Simulation summary

compound & symmetry & system & method & remark & result \\
\hline
interstitial O near the interface of SiO2 on the polar faces of Al0.25Ga0.75N & - & 2.4 Å into the Al0.25Ga0.75N from interface 2, the N face, (000-1), of Al0.25Ga0.75N against SiO2, bonded to 2 Al + 2 Ga at charge +2, bonded to 2 Al + 1 Ga at charge -2 & HISS & one site in one model; shallow levels aren't counted; includes a wider rearrangement of the stack; the defect moves or rebonds away from this site & stable charge state q at E_F = E_V (Al0.25Ga0.75N) 2 e; stable charge q at the Al0.25Ga0.75N conduction-band edge Fermi level position -2 e \\
a-SiO2 (4.1 OH/nm²) & - & C atom (in C12H33HfN4; bonded to 3 H and N; C-N 1.48 Å) of reacted Hf(NEtMe)4 (turned into C12H33HfN4 (with H from the slab, on O)), at a coverage of 0.69/nm² & PBEsol ΔSCF on r²SCAN+rVV10 geometries & not checked against measurements; one small patch, and a learned potential made the glass; the surface is metastable, as it has a lower form; other products may be lower & carbon 1s core-electron binding-energy shift relative to C bonded to 3 H and N in gaseous Hf(NEtMe)4, averaged over 4 such atoms -0.21 eV \\
NbP & I41md & NbAs-type structure, in tension along [001], other stresses relaxed & r²SCAN & - & transverse strain perpendicular to the loading direction and to [100] at 15% tensile strain -3.4 %; transverse strain perpendicular to the loading direction and to [100] at 17.5% tensile strain -3.9 %; transverse strain perpendicular to the loading direction and to [100] at 20% tensile strain -4.3 %; transverse strain perpendicular to the loading direction and to [100] at 22.5% tensile strain -4.7 %; transverse strain perpendicular to the loading direction and to [100] at 25% tensile strain -5.1 %; transverse strain perpendicular to the loading direction and to [100] at 27.5% tensile strain -5.5 % \\
germanium (Ge) & - & (C_{Ge} + V_{Ge}) complex, at the measured lattice, charge -1, spin 1/2, about Cs symmetry, nucleus: C with 3 Ge at 1.99 to 2.00 Å, part of the defect and with the most spin & r²SCAN on HSE06 geometries & sensitive to the k-mesh; in a test radical the isotropic part was over 25% off the all-electron value & ¹³C Fermi contact term a 140 MHz; ¹³C anisotropic hyperfine parameter b (A∥ = a + 2b) 51.7 MHz \\
indium phosphide (InP) & No. 216 & interstitial hydrogen at the 90° Shockley partial with an indium core, Burgers vector 1/6⟨112⟩, line along ⟨110⟩, glide plane (111), core structure: glide set, with the double-period reconstruction, one defect per 16.7 Å of line & r²SCAN & this method missed its lab check in Si; includes the potential of a charged line, which depends on the cell & defect–dislocation binding energy at E_F = E_V + 0.54 eV, positive for attraction 1.19 eV; defect–dislocation binding energy at E_F = E_V + 1.03 eV, positive for attraction 1.19 eV \\
NH2NH on Cl/Ru(0001) at an Cl precoverage of 5.9 atoms/nm² & - & slab cell with a surface area of 1.02 nm² & rev-vdW-DF2 & - & net adsorbate charge (Bader partitioning of the electron density) -0.19 e; adsorption-induced work function change -0.35 eV; highest unscaled harmonic adsorbate frequency ω_max 3320 cm^-1 \\
post-reaction complex for the gas-phase ligand metathesis HfF4 + In(CH3)3 → Hf(CH3)F3 + In(CH3)2F & - & S = 0 & ωB97X-D3(BJ) & - & S_rel (298 K, 1 bar, separated reactants as zero) -150.2 J/(mol K); r_F–In (extra reactant–reactant bond) 2.20 angstrom; Mayer bond order of the extra fluorine–indium bond connecting the two reactant fragments 0.27; sum of Hirshfeld atomic charges Σq over the fragment from reactant 1 -0.27 e \\
RuAl & Pm-3m & Ca migration by the vacancy mechanism, on Al's site, paired with a vacancy of Al, rich limits set by the pure elements or spontaneous vacancies, ignoring other compounds & RPBE on r²SCAN geometries & the same calculation in r2SCAN missed its lab check; an upper bound; the vacancy wasn't relaxed in its final electronic state; diffusion in real samples may be far faster & Ru-rich activation energy for diffusion via equilibrium vacancies 4.97 eV; Al-rich activation energy for diffusion via equilibrium vacancies 6.24 eV \\
tetragonal (P42/nmc) ZrO2 with Sc on 6.25% of the cation sites and Cl on 3.12% of the anion sites & - & stress-free, one quasi-random Zr30Sc2O62Cl2 cell & GGA-PBEsol & not checked against measurements; the tetragonal cell is distorted, and is tetragonal only on average & mean high-frequency relative permittivity 5.54 \\
H-covered 3C-SiC(001)-2×1 & - & gain peak (mostly the Si-H stretch of SiH bonded to two C and Si) in the infrared difference spectrum (after less before, reacting groups only, field normal to the surface, 20 cm-1 line width) of the step CH3(g) + H* → CH4(g) (at a surface Si atom), 1.5 nm² per periodic cell & r²SCAN+rVV10 & not checked against measurements; the product may have lower forms & IR intensity gain per cell, expressed as a single line of equal peak height 12 km/mol \\
gas-phase dissociative electron attachment e⁻ + VH(vinyl)3 → V(vinyl)3⁻ (rearranged) + H & - & - & B2GP-PLYP-D3(BJ)//ωB97X-D3(BJ) & not checked against measurements & thermochemical threshold at 0 K 0.95 eV \\
diffusion of the pair of substitutional Al and a vacancy on Ta sites along the (10-11) twin boundary in WC-type TaN & - & - & GGA-PBEsol & not checked against measurements; not relaxed in its magnetic state & E_seg relative to the same defect in bulk TaN (negative = bound) -1.74 eV \\